First-principles data

Within PBEsol+SOC, the (110) surface of HoOH [F-43m, no. 216] (3.7 Å film) is found to have a theoretical band gap of 0.4 eV.

ordered GaTe0.625Se0.375 [Pm, no. 6] was studied in GW (G0W0@r2SCAN), where its theoretical band gap equals 1.4 eV.

Within r²SCAN, a (11-20)-oriented film of VGaO2 (about 8 Å thick (on the ordered crystal's own axes)) is found to have a theoretical band gap of 0.0 eV.

The (110) surface of NbFeIrAl [F-43m, no. 216] (8.6 Å film) was studied in HSE, where its theoretical band gap equals 0.0 eV.